Calculated properties

vdW-DF-cx predicts that the (100) surface of Sc2ZrIn (I4/mmm) (10.9 Å film) (remark: doubtful: it includes the strain energy of another functional's geometry) has a γ_surf of 1.6 J/m2.

r2SCAN+SOC predicts that the (100) surface of Hg3Zn2Te5 (I-4m2) (8.9 Å film) (remark: doubtful: it includes the strain energy of another functional's geometry) has a γ_surf of 0.2 J/m2.

DFT (r2SCAN) gives the (110) surface of LaSc2Ni (P4/mmm) (11.4 Å film) a γ_surf of 1.0 J/m2.

DFT (PBEsol) gives AgSrTeF(1 0 0) (P4/nmm) (4.3 Å film) a γ_surf of 0.5 J/m2.